{"formula": "monoclinic Cd2Zn3S5", "sg": "Cm, monoclinic", "case": "V_S× (site 2 of 5), periodic cell with 30 atoms", "xc": "HSE06@PBE", "calculated width of the largest electronic gap close to EF [eV]": 2.232, "calculated ε(lowest unoccupied) − ε(highest occupied) [eV]": 2.232}
{"formula": "FeCo2Pt3", "sg": "P4/mmm", "xc": "EAM (force field)", "single-crystal elastic constant C44 [GPa]": 94.51}
{"formula": "Sn2Si4CGe5", "sg": "P1", "xc": "HSE03", "remark": "doubtful: the step to a band edge, which was taken from another method's bands, may not hold here", "calculated ε(lowest unoccupied) − ε(highest occupied) [eV]": 0.000}
{"formula": "zinc-blende CdSe", "sg": "F-43m", "case": "(110) surface, 4.4 Å film", "xc": "GGA-PBEsol", "electron affinity (EA) [eV]": 3.80, "experiment": "CdSe (wurtzite, P63mc): electron affinity = 4.95 eV (300 K)"}
{"formula": "tetragonal TlAgAl2F8", "sg": "I4/mmm, tetragonal", "xc": "SevenNet-l3i5 (machine-learned potential)", "volume [Å^3/atom]": 14.1}
{"formula": "LiNbO3-type MnSnO3", "xc": "GGA-PBE", "remark": "not the ground state; doubtful: the average over energy may be far from the value at the Fermi level itself, and can even change the other way", "N(E) within ~0.4 eV of EF [states/eV per atom]": 0.108, "spin polarization near the Fermi level [%]": 71.15}
{"formula": "rhombohedral Li2TaNbO6", "sg": "R3, rhombohedral", "case": "Mo_Ta, 1 of 4 replaced", "xc": "GGA-PBE", "total spin moment ms of the cell [μB]": 0.998}
{"formula": "monoclinic YNbO4", "sg": "P2/c, monoclinic", "xc": "WC", "remark": "doubtful: it includes the strain energy of another functional's geometry", "heat of formation [eV per atom]": -3.26}
{"formula": "K2S", "sg": "Fm-3m", "case": "(111) surface, 16.6 Å film", "xc": "HSE06@PBE", "ionization energy [eV]": 3.99}
{"formula": "hexagonal TaNbC2", "sg": "P-6m2, hexagonal", "xc": "GGA-PBE", "lattice constant a [Å]": 3.146, "lattice parameter c [Å]": 10.74}
{"formula": "face-centered cubic Pd", "xc": "GGA-PBE", "remark": "doubtful", "N(E) within ~0.4 eV of EF [states/eV per atom]": 1.649}
{"formula": "trigonal Al4Se3S", "sg": "P3m1, trigonal", "case": "Cd_Al (site 3 of 4), 1 of 16 replaced", "xc": "PBE+D3", "remark": "doubtful", "total spin moment ms of the cell [μB]": 0.901}
{"formula": "(110) tetragonal SnSe2 surface", "sg": "I-42d, tetragonal", "case": "10.2-Å-thick slab", "xc": "GGA-PBEsol", "γ_surf [J/m2]": 0.51}
{"formula": "(11-20) rhombohedral In2NP surface", "sg": "R3m, rhombohedral", "case": "7.6-Å-thick slab", "xc": "SevenNet-l3i5 (machine-learned potential)", "γ_surf [J/m2]": 0.50}
{"formula": "Ge7Si", "sg": "Pmn21", "case": "neutral Ge vacancy (site 2 of 7), 32-atom cell", "xc": "GGA-PBEsol", "average outward displacement of the defect's nearest neighbors [Å]": -0.275, "displacement d_max of the most displaced host atom [Å]": 0.451}
{"formula": "(110) CsCl-type RbBr surface", "case": "17.3-Å-thick slab", "xc": "PBE0@PBE", "ionization energy [eV]": 6.51}
{"formula": "Ga6N5P", "sg": "P3m1", "xc": "r²SCAN", "lattice constant a [Å]": 3.285, "lattice parameter c [Å]": 16.30}
{"formula": "ZrGeSb", "sg": "P4/nmm", "case": "(101) surface, 6.9 Å film", "xc": "LDA", "WF [eV]": 4.84}
{"formula": "(10-10) trigonal CoCu surface", "sg": "P-3m1, trigonal", "case": "8.7-Å-thick slab", "xc": "RPBE", "remark": "doubtful: it includes the strain energy of another functional's geometry", "γ_surf [J/m2]": 1.89}
{"formula": "ZnPt", "case": "slab model of the (001) surface, ~7 Å thick", "xc": "GGA-PBEsol", "lattice constant a [Å]": 4.851, "lattice parameter b [Å]": 4.851, "⟨dNN⟩ [Å]": 2.538, "thickness d from the bottommost to the topmost atom [Å]": 5.646}
{"formula": "(010) orthorhombic Al2InGaTe3Se surface", "sg": "Immm, orthorhombic", "case": "14.6-Å-thick slab", "xc": "GGA-PBEsol", "γ_surf [J/m2]": 0.33}
{"formula": "RuC2", "sg": "Pmmn", "case": "neutral C vacancy, 24-atom cell", "xc": "GGA-PBEsol", "N(E) within ~0.4 eV of EF [states/eV per atom]": 0.468}
{"formula": "Co2CrSi Heusler alloy", "xc": "PET-OMat-S (machine-learned potential)", "volume [Å^3/atom]": 11.2}
{"formula": "WTiS2Te2", "sg": "P-6m2", "case": "neutral Te-on-Ti antisite, 24-atom cell, from the pure elements", "xc": "PET-OMat-S (machine-learned potential)", "remark": "doubtful: it includes the strain energy of another functional's geometry", "energy of formation [eV]": 2.54}